Hf₂VSi₂Ge (Cmmm); PBEsol; density of states within about 0.4 eV of the Fermi energy: 0.760 states/eV per atom
RuCo₂PtAl₄ (P4/mmm); LDA; mean atomic volume: 12.2 Å^3/atom
ScZrIn (I4mm), (100) slab, film thickness 8.2 Å; HSE06; calculated band gap E_g: 0.00 eV
Hf6GaBi2 (P-62m); LDA; density of states within about 0.2 eV of the Fermi energy: 0.352 states/eV per atom
ZrCuSi₂ (P4/nmm), (100) slab, film thickness 5.5 Å; PET-OMAD-S (machine-learned potential); surface energy γ: 2.04 J/m2
Hf₅TaFe₄ (P4/mmm), (110) slab, film thickness 8.8 Å; optB88-vdW; density of states within about 0.2 eV of the Fermi energy: 0.974 states/eV per atom
Ca2LaN2 (R-3m), (11-20) surface, 3.7 Å film; HSE06 (remark: doubtful: it includes the strain energy of another functional's geometry); surface energy γ: 0.58 J/m2
MnP-type ZrTe (Pnma), (110) surface, 5.0 Å film; HSE06; density of states within about 0.2 eV of the Fermi energy: 0.619 states/eV per atom
CsZnInP₂ (C2/m), (100) slab, film thickness 13.3 Å; r2SCAN; CBM depth below vacuum: 2.75 eV
Mg₂RhAl₄Ge₂ (C2/m), tin-for-aluminum substitution, site fraction 1/16; r2SCAN; substitution energy: 1.40 eV
Hg₂Zn₂STe₃ (Cm), neutral zinc-site vacancy (next to 4 Te), supercell size: 32 atoms, reference: pure elements; r2SCAN+D3(BJ)-ATM (remark: doubtful: it includes the strain energy of another functional's geometry); defect formation enthalpy ΔH_f: 2.30 eV
La8As3PSe4 (R-3m), Br substituting for Se (site 1 of 2), 1 in 8; r2SCAN; density of states within about 0.4 eV of the Fermi energy: 0.441 states/eV per atom